DFT results

crystal; case; functional; remark; result
unmodified platinum (111); ordered monolayer of the thiol C10H5F17S (R-SH → RS* + ½ H2, R = 1H,1H,2H,2H-perfluorodecyl), areal density 3.75 nm⁻², 1-molecule supercell; rev-vdW-DF2; not checked against measurements; "reaction energy per molecule (from the uncoated surface and the gas, negative if favourable) -2.14 eV; reaction energy per area (from the uncoated surface and the gas, negative if favourable) -8.0 eV/nm²; work function of the uncoated surface 5.97 eV"
clean RuAl(110); ordered monolayer of the thiol C11H24S (R-SH → RS* + ½ H2, R = undecyl), areal density 3.19 nm⁻², 2-molecule supercell; rev-vdW-DF2; "not checked against measurements; r2SCAN+rVV10's magnetism here may be an artefact"; "reaction energy per molecule (from the uncoated surface and the gas, negative if favourable) -2.99 eV; reaction energy per area (from the uncoated surface and the gas, negative if favourable) -9.5 eV/nm²; work function of the uncoated surface 4.97 eV"
Ta-terminated (0001) face of θ-TaN; ordered monolayer of the carboxylic acid C5H10O2 (R-COOH → RCOO* + ½ H2, R = butyl), areal density 4.48 nm⁻², 1-molecule supercell; BEEF-vdW on rev-vdW-DF2 geometries; "not checked against measurements; the uncoated surface has a lower, rebuilt form; a carboxylate has bent over, and binds through its carbon too"; reaction energy per molecule (from the uncoated surface and the gas, negative if favourable) -2.70 eV
hydroxylated wurtzite ZnO(0001), with 5.6 bridging OH per nm²; ordered monolayer of the aminosilane C10H17NSi (O-H* + R-SiMe2(NMe2) → O-SiMe2R* + HNMe2, R = phenyl), areal density 2.77 nm⁻², 2-molecule supercell; optB88-vdW on rev-vdW-DF2 geometries; "not checked against measurements; the polar slab has an unscreened field; includes a rearrangement of the surface"; reaction energy per molecule (from the uncoated surface and the gas, negative if favourable) -1.28 eV
clean NiAl(110); ordered monolayer of the carboxylic acid C7H5F9O2 (R-COOH → RCOO* + ½ H2, R = 1H,1H,2H,2H-perfluorohexyl), areal density 2.89 nm⁻², 1-molecule supercell; BEEF-vdW on rev-vdW-DF2 geometries; not checked against measurements; "reaction energy per molecule (from the uncoated surface and the gas, negative if favourable) -1.87 eV; work function of the uncoated surface 4.91 eV"
bare AlN(10-10); ordered monolayer of the thiol C2H6S (R-SH → RS* + H*, R = ethyl, H* on a surface anion), 2.59 molecules per nm², 2 per cell; BEEF-vdW on rev-vdW-DF2 geometries; not checked against measurements; reaction energy per molecule (from the uncoated surface and the gas, negative if favourable) -2.87 eV
bare rutile SnO2(110); ordered monolayer of the carboxylic acid C12H24O3 (R-COOH → RCOO* + H*, R = 11-hydroxyundecyl, H* on a surface anion), 2.33 molecules per nm², 1 per cell; rev-vdW-DF2; "not checked against measurements; sensitive to the slab's thickness"; "reaction energy per molecule (from the uncoated surface and the gas, negative if favourable) -3.37 eV; reaction energy per area (from the uncoated surface and the gas, negative if favourable) -7.9 eV/nm²"
bare rutile TiO2(110); ordered monolayer of the phosphonic acid C18H39O3P (R-PO(OH)2 → RPO3H* + H*, R = octadecyl, H* on a surface anion), 5.23 molecules per nm², 2 per cell; BEEF-vdW on rev-vdW-DF2 geometries; "not checked against measurements; sensitive to the slab's thickness; not every molecule is bonded to the surface; protons moved, so the layer isn't quite the equation's product"; reaction energy per molecule (from the uncoated surface and the gas, negative if favourable) -2.32 eV
unmodified nickel (111); ordered monolayer of C6H6O (R-OH → RO* + ½ H2, R = phenyl), areal density 4.81 nm⁻², 2-molecule supercell; BEEF-vdW on rev-vdW-DF2 geometries; not checked against measurements; "reaction energy per molecule (from the uncoated surface and the gas, negative if favourable) -0.37 eV; work function of the uncoated surface 5.28 eV"
unmodified tantalum (110); ordered monolayer of the thiol C11H24S (R-SH → RS* + ½ H2, R = undecyl), areal density 4.35 nm⁻², 1-molecule supercell; r2SCAN+rVV10 on rev-vdW-DF2 geometries; not checked against measurements; "reaction energy per molecule (from the uncoated surface and the gas, negative if favourable) -3.89 eV; work function of the uncoated surface 5.01 eV"